Simulation summary

Conduction-band electrons in Sr2ZrO4 (Pbam, #55) was studied in r2SCAN + SOC, where its S (300 K, doping 1e+18 cm⁻³) equals -468 μV K⁻¹, its S (300 K, doping 1e+19 cm⁻³) equals -273 μV K⁻¹, its S (300 K, doping 1e+20 cm⁻³) equals -107 μV K⁻¹ and its S (300 K, doping 1e+21 cm⁻³) equals -33 μV K⁻¹.
Within r2SCAN + SOC, positive charge carriers (holes) in cubic silicon diphosphide (remark: The undoped crystal's own electrons and holes change the coefficient by 10 μV/K or more up to 10²¹ per cm³ at 300 K, up to 10²¹ at 600 K and up to 10²¹ at 900 K, and the second set's often at heavier doping and lower temperature too. Those values hang on the overlap, and on giving electrons and holes the same relaxation time. r2SCAN can close a real gap. HSE06 gives these bands no gap) is found to have a S (300 K, doping 1e+18 cm⁻³) of 8 μV K⁻¹, a S (300 K, doping 1e+19 cm⁻³) of 8 μV K⁻¹, a S (300 K, doping 1e+20 cm⁻³) of 8 μV K⁻¹ and a S (300 K, doping 1e+21 cm⁻³) of 7 μV K⁻¹.
Positive charge carriers (holes) in SrTiTeO6 (P312, #149) was studied in HSE06 + SOC (remark: The holes are so heavy that they may hop rather than move in bands, which the calculation assumes), where its S (300 K, doping 1e+18 cm⁻³) equals 784 μV K⁻¹, its S (300 K, doping 1e+19 cm⁻³) equals 586 μV K⁻¹, its S (300 K, doping 1e+20 cm⁻³) equals 387 μV K⁻¹ and its S (300 K, doping 1e+21 cm⁻³) equals 186 μV K⁻¹.
Within r2SCAN + SOC, conduction-band electrons in CaBiO3 (R3, #146) (remark: The undoped crystal's own electrons and holes change the coefficient by 10 μV/K or more up to 10¹⁸ per cm³ at 900 K, and the second set's often at heavier doping and lower temperature too. Those values hang on the gap, and on giving electrons and holes the same relaxation time. r2SCAN usually makes a gap too narrow. HSE06 gives these bands a gap of 1.66 eV) is found to have a S (300 K, doping 1e+18 cm⁻³) of -546 μV K⁻¹, a S (300 K, doping 1e+19 cm⁻³) of -349 μV K⁻¹, a S (300 K, doping 1e+20 cm⁻³) of -165 μV K⁻¹ and a S (300 K, doping 1e+21 cm⁻³) of -48 μV K⁻¹.
Within r2SCAN + SOC, positive charge carriers (holes) in hilgardite-1A (Ca2B5O9Cl·H2O) (P1, #1) is found to have a S (300 K, doping 1e+18 cm⁻³) of 737 μV K⁻¹, a S (300 K, doping 1e+19 cm⁻³) of 538 μV K⁻¹, a S (300 K, doping 1e+20 cm⁻³) of 340 μV K⁻¹ and a S (300 K, doping 1e+21 cm⁻³) of 142 μV K⁻¹.
Positive charge carriers (holes) in Sc2GeO5 (C2/c, #15) was studied in r2SCAN + SOC (remark: The holes are so heavy that they may hop rather than move in bands, which the calculation assumes), where its S (300 K, doping 1e+18 cm⁻³) equals 734 μV K⁻¹, its S (300 K, doping 1e+19 cm⁻³) equals 535 μV K⁻¹, its S (300 K, doping 1e+20 cm⁻³) equals 336 μV K⁻¹ and its S (300 K, doping 1e+21 cm⁻³) equals 131 μV K⁻¹.
Within HSE06 + SOC, conduction-band electrons in AgHfVO5 (C2/c, #15) is found to have a S (300 K, doping 1e+18 cm⁻³) of -573 μV K⁻¹, a S (300 K, doping 1e+19 cm⁻³) of -378 μV K⁻¹, a S (300 K, doping 1e+20 cm⁻³) of -202 μV K⁻¹ and a S (300 K, doping 1e+21 cm⁻³) of -81 μV K⁻¹.
Within HSE06 + SOC, electrons in LiTa3O8 (P21/c) is found to have a S (300 K, doping 1e+18 cm⁻³) of -654 μV K⁻¹, a S (300 K, doping 1e+19 cm⁻³) of -456 μV K⁻¹, a S (300 K, doping 1e+20 cm⁻³) of -262 μV K⁻¹ and a S (300 K, doping 1e+21 cm⁻³) of -96 μV K⁻¹.
Positive charge carriers (holes) in Nb2Rh2InSb (I-42d, #122) was studied in HSE06 + SOC, where its S (300 K, doping 1e+18 cm⁻³) equals 398 μV K⁻¹, its S (300 K, doping 1e+19 cm⁻³) equals 215 μV K⁻¹, its S (300 K, doping 1e+20 cm⁻³) equals 97 μV K⁻¹ and its S (300 K, doping 1e+21 cm⁻³) equals 32 μV K⁻¹.
Positive charge carriers (holes) in ordered Hg0.25Zn0.75S (P-43m, #215) was studied in HSE06 + SOC, where its S (300 K, doping 1e+18 cm⁻³) equals 582 μV K⁻¹, its S (300 K, doping 1e+19 cm⁻³) equals 386 μV K⁻¹, its S (300 K, doping 1e+20 cm⁻³) equals 205 μV K⁻¹ and its S (300 K, doping 1e+21 cm⁻³) equals 72 μV K⁻¹.
Within r2SCAN + SOC, electrons in Ag3InGa2Se6 (I-4) (remark: The undoped crystal's own electrons and holes change the coefficient by 10 μV/K or more up to 10¹⁸ per cm³ at 900 K, and the second set's often at heavier doping and lower temperature too. Those values hang on the gap, and on giving electrons and holes the same relaxation time. r2SCAN usually makes a gap too narrow. HSE06 gives these bands a gap of 1.21 eV) is found to have a S (300 K, doping 1e+18 cm⁻³) of -198 μV K⁻¹ and a S (300 K, doping 1e+19 cm⁻³) of -65 μV K⁻¹.
Conduction-band electrons in YTa3N6 (P2_1/m, #11) was studied in r2SCAN + SOC (remark: The undoped crystal's own electrons and holes change the coefficient by 10 μV/K or more up to 10¹⁸ per cm³ at 900 K, and the second set's often at heavier doping and lower temperature too. Those values hang on the gap, and on giving electrons and holes the same relaxation time. r2SCAN usually makes a gap too narrow. HSE06 gives these bands a gap of 1.29 eV), where its S (300 K, doping 1e+18 cm⁻³) equals -493 μV K⁻¹, its S (300 K, doping 1e+19 cm⁻³) equals -296 μV K⁻¹, its S (300 K, doping 1e+20 cm⁻³) equals -115 μV K⁻¹ and its S (300 K, doping 1e+21 cm⁻³) equals -20 μV K⁻¹.
Within HSE06 + SOC, positive charge carriers (holes) in Ba8As5F (I-4, #82) is found to have a S (300 K, doping 1e+18 cm⁻³) of 496 μV K⁻¹, a S (300 K, doping 1e+19 cm⁻³) of 301 μV K⁻¹, a S (300 K, doping 1e+20 cm⁻³) of 133 μV K⁻¹ and a S (300 K, doping 1e+21 cm⁻³) of 39 μV K⁻¹.
Electrons in Zn2SeS (P-4m2) was studied in HSE06 + SOC, where its S (300 K, doping 1e+18 cm⁻³) equals -269 μV K⁻¹, its S (300 K, doping 1e+19 cm⁻³) equals -104 μV K⁻¹ and its S (300 K, doping 1e+20 cm⁻³) equals -27 μV K⁻¹.
Conduction-band electrons in RuAsTe (P2_1/c, #14) was studied in r2SCAN + SOC (remark: The undoped crystal's own electrons and holes change the coefficient by 10 μV/K or more up to 10¹⁸ per cm³ at 900 K, and the second set's often at heavier doping and lower temperature too. Those values hang on the gap, and on giving electrons and holes the same relaxation time. r2SCAN usually makes a gap too narrow. HSE06 gives these bands a gap of 1.60 eV), where its S (300 K, doping 1e+18 cm⁻³) equals -538 μV K⁻¹, its S (300 K, doping 1e+19 cm⁻³) equals -346 μV K⁻¹, its S (300 K, doping 1e+20 cm⁻³) equals -183 μV K⁻¹ and its S (300 K, doping 1e+21 cm⁻³) equals -63 μV K⁻¹.
Conduction-band electrons in AgC3N2H6S (P-1, #2) was studied in r2SCAN + SOC, where its S (300 K, doping 1e+18 cm⁻³) equals -531 μV K⁻¹, its S (300 K, doping 1e+19 cm⁻³) equals -334 μV K⁻¹, its S (300 K, doping 1e+20 cm⁻³) equals -151 μV K⁻¹ and its S (300 K, doping 1e+21 cm⁻³) equals -38 μV K⁻¹.
Within r2SCAN + SOC, conduction-band electrons in Y2ZnS4 (Pnma, #62) is found to have a S (300 K, doping 1e+18 cm⁻³) of -534 μV K⁻¹, a S (300 K, doping 1e+19 cm⁻³) of -341 μV K⁻¹, a S (300 K, doping 1e+20 cm⁻³) of -184 μV K⁻¹ and a S (300 K, doping 1e+21 cm⁻³) of -53 μV K⁻¹.
Conduction-band electrons in LiGaW2O8 (P2/c, #13) was studied in HSE06 + SOC, where its S (300 K, doping 1e+18 cm⁻³) equals -696 μV K⁻¹, its S (300 K, doping 1e+19 cm⁻³) equals -498 μV K⁻¹, its S (300 K, doping 1e+20 cm⁻³) equals -302 μV K⁻¹ and its S (300 K, doping 1e+21 cm⁻³) equals -126 μV K⁻¹.
Conduction-band electrons in hafnium(IV) selenite (P2_1/c, #14) was studied in HSE06 + SOC, where its S (300 K, doping 1e+18 cm⁻³) equals -535 μV K⁻¹, its S (300 K, doping 1e+19 cm⁻³) equals -340 μV K⁻¹, its S (300 K, doping 1e+20 cm⁻³) equals -168 μV K⁻¹ and its S (300 K, doping 1e+21 cm⁻³) equals -65 μV K⁻¹.
Within r2SCAN + SOC, positive charge carriers (holes) in CaAl2Sb2O7 (R32, #155) is found to have a S (300 K, doping 1e+18 cm⁻³) of 608 μV K⁻¹, a S (300 K, doping 1e+19 cm⁻³) of 411 μV K⁻¹, a S (300 K, doping 1e+20 cm⁻³) of 223 μV K⁻¹ and a S (300 K, doping 1e+21 cm⁻³) of 87 μV K⁻¹.
Positive charge carriers (holes) in Ca4PtO6 (R-3c, #167) was studied in r2SCAN + SOC (remark: The holes are so heavy that they may hop rather than move in bands, which the calculation assumes), where its S (300 K, doping 1e+18 cm⁻³) equals 777 μV K⁻¹, its S (300 K, doping 1e+19 cm⁻³) equals 579 μV K⁻¹, its S (300 K, doping 1e+20 cm⁻³) equals 380 μV K⁻¹ and its S (300 K, doping 1e+21 cm⁻³) equals 177 μV K⁻¹.
Within r2SCAN + SOC, electrons in ZnSiO3 (Ibam) is found to have a S (300 K, doping 1e+18 cm⁻³) of -389 μV K⁻¹, a S (300 K, doping 1e+19 cm⁻³) of -200 μV K⁻¹ and a S (300 K, doping 1e+20 cm⁻³) of -62 μV K⁻¹.
Positive charge carriers (holes) in ordered Hf0.5Zr0.5O2 (P2_1/c, #14) was studied in HSE06 + SOC, where its S (300 K, doping 1e+18 cm⁻³) equals 575 μV K⁻¹, its S (300 K, doping 1e+19 cm⁻³) equals 378 μV K⁻¹, its S (300 K, doping 1e+20 cm⁻³) equals 189 μV K⁻¹ and its S (300 K, doping 1e+21 cm⁻³) equals 55 μV K⁻¹.
Conduction-band electrons in YAlGeO5 (Pbam, #55) was studied in r2SCAN + SOC, where its S (300 K, doping 1e+18 cm⁻³) equals -404 μV K⁻¹, its S (300 K, doping 1e+19 cm⁻³) equals -214 μV K⁻¹ and its S (300 K, doping 1e+20 cm⁻³) equals -70 μV K⁻¹.